DFT results

Formula, Symmetry, System, Method, Result
monoclinic YLuO4(010) surface, Cm, 7.3 Å film, PBEsol, electron affinity 1.5 eV
orthorhombic WAs, Pnma, -, r²SCAN, theoretical band gap 0.0 eV
orthorhombic NiFe5Hf6, Immm, "neutral Fe vacancy (site 2 of 3), 24-atom cell, from the pure elements", r²SCAN, formation energy 0.7 eV
monoclinic Y3Ca3P3TeS2, Cm, -, PBEsol, bulk modulus 66 GPa
PdNiGe, P4/nmm, "Pt substituting for Ni, 1 in 8", PET-OMat-S (machine-learned potential), substitution energy 0.1 eV
rhombohedral ScGeSbSe4, R3m, "neutral Se vacancy (next to 3 Ge), 28-atom cell", rev-vdW-DF2, density of states within about 0.4 eV of the Fermi level 0.358 states/eV per atom
In2Sn7, P-31m, "(10-10) surface, 4.9 Å film", HSE06, theoretical band gap 0.0 eV
hexagonal InPtTi, P-62m, -, MACE-MPA-0 (machine-learned potential), elastic constant C44 48.58 GPa; highest zone-centre vibration of the computed cell 217.0 cm⁻¹; Poisson's ratio (Hill average) 0.369; longitudinal speed of sound in a polycrystal 4.214 km/s; transverse speed of sound in a polycrystal 1.920 km/s; elastic Debye temperature 246.1 K